Computed values

crystal  symmetry  system  method  remark  result
wurtzite AlN  -  B–Si defect pair (B_Al–Si_Al), charge +1, atom: B with 3 N at 1.55 Å, part of the defect  r²SCAN ΔSCF  such values missed their lab check, which had only other elements  core-level B 1s binding-energy shift (relative to B on Al's site at charge 0) 0.65 eV; initial-state part of the B 1s shift (relative to B on Al's site at charge 0) 0.57 eV; final-state (screening) part of the B 1s shift (relative to B on Al's site at charge 0) 0.08 eV
α-quartz SiO2  P3221  interstitial B, charge -1, atom: B with 1 O at 1.31 Å and 2 Si at 1.96 to 1.98 Å, part of the defect  HSE06 ΔSCF on r²SCAN geometries  such values missed their lab check, which had only other elements  core-level B 1s binding-energy shift (relative to B on Si's site at charge -1) -3.17 eV
bare a-InGaZnO4  -  B atom (bonded to 3 Cl, and to O of the surface) of intact adsorbed BCl3, coverage = 0.86/nm2  PBEsol ΔSCF on r²SCAN+rVV10 geometries  not checked against measurements; one small patch, and a learned potential made the glass; partly dissociated, with a bond stretched by over 18%; at best metastable, as a reacted form is lower  core-level B 1s binding-energy shift (relative to B bonded to 3 Cl in gaseous BCl3) -1.11 eV
zinc-blende SiGe  -  interstitial B, an ordered alloy, charge +1, atom: B with 1 Si at 2.02 Å and 4 Ge at 2.15 to 2.34 Å, part of the defect  PBEsol ΔSCF on r²SCAN geometries  such values missed their lab check, which had only other elements; one k-point can split like atoms by about 0.3 eV; less sure, as charge may have moved towards the hole  core-level B 1s binding-energy shift (relative to B on Ge's site at charge -1) 1.55 eV
bare, unpassivated NiSi(010) (space group No. 62, Pnma setting, b shortest)  -  B atom (bonded to 3 Cl, and to Si of the surface) of intact adsorbed BCl3, coverage = 0.89/nm2  RPBE ΔSCF on r²SCAN+rVV10 geometries  not checked against measurements; the thin slab distorts; the surface is metastable, as it has a lower form; at best metastable, as a reacted form is lower  core-level B 1s binding-energy shift (relative to B bonded to 3 Cl in gaseous BCl3, after adding the adsorbate-free surface's work function) -3.91 eV
diamond-cubic Ge  Fd-3m  As on Ge's site next to B on Ge's site, at the measured lattice, charge 0, atom: B with 3 Ge at 2.15 Å and 1 As at 2.18 Å, part of the defect  PBEsol ΔSCF on r²SCAN geometries  such values missed their lab check, which had only other elements; one k-point can split like atoms by about 0.3 eV  core-level B 1s binding-energy shift (relative to B on Ge's site at charge -1) 0.59 eV
clean m-HfO2(001)  -  B atom (in BCl2; bonded to 2 Cl, and to 2 O of the surface) of reacted BCl3 (split into BCl2 (on Hf and O) and Cl (on Hf)), coverage = 0.95/nm2  PBEsol ΔSCF on r²SCAN+rVV10 geometries  not checked against measurements; the surface is metastable, as it has a lower form; other products may be lower  core-level B 1s binding-energy shift (relative to B bonded to 3 Cl in gaseous BCl3) -1.58 eV
Ru(0001), with a quarter layer of O in hcp hollows (2×2)  -  B atom (bonded to 3 F, and to O of the surface) of intact adsorbed BF3, coverage 0.99 per nm²  RPBE ΔSCF on r²SCAN+rVV10 geometries  not checked against measurements  core-level B 1s binding-energy shift (relative to B bonded to 3 F in gaseous BF3, after adding the adsorbate-free surface's work function) -4.41 eV
bare, unpassivated (110) NiAl  -  B atom (bonded to 3 H, and to 2 Ni and Al of the surface) of intact adsorbed BH3, coverage = 1.08/nm2  PBEsol ΔSCF on r²SCAN+rVV10 geometries  not checked against measurements  core-level B 1s binding-energy shift (relative to B bonded to 3 H in gaseous BH3, after adding the adsorbate-free surface's work function) -5.01 eV
4H-SiC  P63mc  B on C's site next to interstitial O, 4H polytype, charge -1, on the C site with 4 Si at 1.89 Å, atom: B with 1 O at 1.43 Å and 3 Si at 1.89 to 1.90 Å, part of the defect  HSE06 ΔSCF on r²SCAN geometries  such values missed their lab check, which had only other elements  core-level B 1s binding-energy shift (relative to B on Si's site at charge -1) -3.16 eV
zinc-blende BN  -  O–vacancy defect pair (O_N–v_B), charge -2, atom: B with 1 O at 1.52 Å and 3 N at 1.55 to 1.57 Å, 1.5 Å from the defect  r²SCAN ΔSCF  such values missed their lab check, which had only other elements  core-level B 1s binding-energy shift (relative to the perfect crystal) -0.30 eV; initial-state part of the B 1s shift (relative to the perfect crystal) -0.43 eV; final-state (screening) part of the B 1s shift (relative to the perfect crystal) 0.13 eV
Si-I  -  B–Ge defect pair (B_Si–Ge_Si), charge -1, atom: B with 3 Si at 2.07 Å and 1 Ge at 2.15 Å, part of the defect  PBEsol ΔSCF on r²SCAN geometries  such values missed their lab check, which had only other elements; one k-point can split like atoms by about 0.3 eV  core-level B 1s binding-energy shift (relative to B on Si's site at charge -1) 0.08 eV